First-principles data

Al2S3 (Cc), (110) surface by r²SCAN (remark: may be polar) => surface energy σ 0.61 J m⁻²
Y7Pt3 (P63mc) by r²SCAN => incompressibility 63 GPa
Ba₆Rh (Pnma, no. 62) by r²SCAN => mass per unit volume 3.80 g/cm^3, cohesion energy 2.68 eV/atom, density of states at the Fermi energy 0.90 per eV per atom
Zn₂SeS (P4̄m2, no. 115) by r²SCAN+D4 => average volume per atom 20.9 Å3/atom